Computed values

[r2SCAN+rVV10] hydroxylated MgO(111) with 13.1 μ-OH per nm², reaction O-H* + SiMe3(NMe2) → O-SiMe3* + HNMe2 (first ligand exchange), 0.91 nm² cell (remark: other bonds change too): length of the new Si-O bond in the product = 1.62 Å
[r2SCAN+rVV10] m-HfO2(-111) with surface hydroxyls present as bridging OH (2.3 nm⁻²) and terminal OH (2.3 nm⁻²), reaction O-H* + SiMe3(NMe2) → O-SiMe3* + HNMe2 (SiMe3(NMe2) = (dimethylamino)trimethylsilane), 1.31 nm² cell (remark: the reference surface relaxed to a lower form): length of the new Si-O bond in the product = 1.66 Å
[r2SCAN+rVV10] disordered RuO2 layer on Ru(0001), with 3.8 OH per nm² (a model of ruthenium's native oxide), reaction O-H* + SiMe2(NMe2)2 → O-SiMe2(NMe2)* + HNMe2 (SiMe2(NMe2)2 = bis(dimethylamino)dimethylsilane), 1.57 nm² cell (remark: one patch of a glass that a learned potential made): length of the new Si-O bond in the product = 1.68 Å
[r2SCAN+rVV10] amorphous SiO2 surface with an OH density of 4.1 nm⁻², reaction O-H* + O-SiPh(OMe)2* → (O)2SiPh(OMe)* + MeOH (later ligand exchange; following O-H* + SiPh(OMe)3 → O-SiPh(OMe)2* + MeOH; the grafted Si is bonded to one O of the surface), 1.45 nm² cell (remark: may be largely strain; one patch of a glass that a learned potential made): length of the new Si-O bond in the product = 1.66 Å